{"formula": "Al7P5As2", "sg": "R3m", "xc": "SCAN+rVV10", "harmonic mean of the directional hole effective masses [m_e]": 0.420}
{"formula": "CsCuSe", "sg": "Cmcm", "case": "+2.4% uniaxial strain along [100], other dimensions held", "xc": "DFT-LDA", "remark": "without LO-TO splitting", "maximum zone-center phonon frequency (no LO-TO splitting) [cm-1]": 347}
{"formula": "L10 CoPt", "sg": "P4/mmm, #123", "case": "+2% strain along [001], no Poisson relaxation", "xc": "r2SCAN meta-GGA", "mean nearest-neighbor separation [Å]": 2.674, "shortest bond length from Pt to its first coordination sphere [Å]": 2.674, "d_max from Pt to its first coordination shell [Å]": 2.682}
{"formula": "tetragonal HfTa2W3C6", "sg": "P4mm, #99", "xc": "PET-MAD-S 1.6 (machine-learned potential)", "second-order elastic constant C44 [GPa]": 114.3, "ν (Hill average)": 0.272, "isotropic aggregate VP [km s⁻¹]": 5.853, "S-wave velocity of the polycrystalline material [km s⁻¹]": 3.274, "Debye temperature from elastic constants [K]": 489.9}